According to r2SCAN+SOC, monoclinic ordered BeSiAs0.5P1.5 [C2] has a Seebeck coefficient S of the undoped material at 600 K of -11 uV/K. According to r2SCAN+SOC, RbCuPdSe5 [P21/m] (remark: The undoped crystal's own electrons and holes change the coefficient by 10 μV/K or more up to 10¹⁸ per cm³ at 900 K, and the second set's often at heavier doping and lower temperature too. Those values hang on the gap, and on giving electrons and holes the same relaxation time. r2SCAN usually makes a gap too narrow) has a Seebeck coefficient S of the undoped material at 600 K of -35 uV/K and a Seebeck coefficient S of the undoped material at 900 K of -76 uV/K.